r2SCAN+rVV10 with HSE06 band edges run on film of BaZrN2(001) [P4/nmm] on BN(0001) [P6_3/mmc] finished: valence band lineup (film measured from the substrate) = 3.73 eV, conduction band lineup (film measured from the substrate) = 0.19 eV
r2SCAN+rVV10 run on LaLuO3(100) [Pnma] deposited on FeCo(110) [Pm-3m] (remark: this method missed its lab check) finished: out-of-plane high-frequency dielectric constant of the film = 4.44
r2SCAN run on 4H-SiC(000-1)/TiOs interface finished: energy per unit interface area = 2.70 J m-2
r2SCAN+rVV10 run on ZnTiO3(10-14) [R-3] deposited on Ba2HfS4(001) [I4/mmm] finished: work of separation per unit area = 0.75 J m-2, shortest interfacial contact distance = 2.38 angstrom, interfacial dipole = 1.47 eV
r2SCAN with HSE06 band edges run on PtZn on c-BN(001) (remark: this method failed its lab check) finished: n-type barrier height = 3.01 eV, p-type barrier height = 2.77 eV
r2SCAN+rVV10 run on F-43m ScPdSb(110) on Fm-3m CaF2(110) finished: work of separation per unit area = 0.78 J m-2, shortest interfacial contact distance = 2.05 angstrom, interfacial dipole = 2.61 eV
dielectric-dependent PBE0 run on 4H-SiC with an amorphous Ga0.7Zr0.3O1.65 overlayer (remark: a learned potential made the glass) finished: calculated Eg (insulator) = 5.302 eV
r2SCAN run on Si(111)/Ni2Si interface, with interfacial Ba finished: energy per unit interface area = 0.76 J m-2
r2SCAN with HSE06 band edges run on Ga2AsSb(110)/Fe interface (remark: this method failed a lab check: a barrier's change between two contacts on one III–V crystal; this method failed a lab check: a barrier's change between two nitrides or other such compounds on Si or Ge) finished: n-type barrier height = 0.06 eV, p-type barrier height = 0.35 eV
r2SCAN run on BeTe(110)/Zr2Cu interface finished: energy per unit interface area = 0.18 J m-2
r2SCAN with HSE06 band edges run on GaP(100)/Ta2Co interface (remark: this method failed its lab check) finished: n-type barrier height = 1.07 eV, p-type barrier height = 1.16 eV
r2SCAN+rVV10 run on NdSb(100) [Fm-3m] deposited on AuSn(10-11) [P6_3/mmc] finished: work of separation per unit area = 1.27 J m-2, shortest interfacial contact distance = 2.78 angstrom, work function of the film minus that of the substrate = -0.67 eV